Calculated properties

Zr3InN (Pmmm, orthorhombic) by r²SCAN => interband contribution to ε2 at 0.5 eV 37, interband contribution to ε2 at 0.75 eV 36, interband contribution to ε2 at 1 eV 29, interband contribution to ε2 at 1.25 eV 28, interband contribution to ε2 at 1.5 eV 23, interband contribution to ε2 at 2 eV 20
Y3Pd12In (P4/mmm, tetragonal) by r²SCAN => interband contribution to ε2 at 3 eV 19, interband contribution to ε2 at 5 eV 8.9
Ca2Cu4Ga3 (Cmce, orthorhombic) by r²SCAN => interband contribution to ε2 at 0.5 eV 98, interband contribution to ε2 at 0.75 eV 67, interband contribution to ε2 at 1 eV 53, interband contribution to ε2 at 1.25 eV 38, interband contribution to ε2 at 1.5 eV 25, interband contribution to ε2 at 2 eV 12
CrCo2GaC (P4/mmm, tetragonal) by r²SCAN => interband contribution to ε2 at 3 eV 11, interband contribution to ε2 at 5 eV 13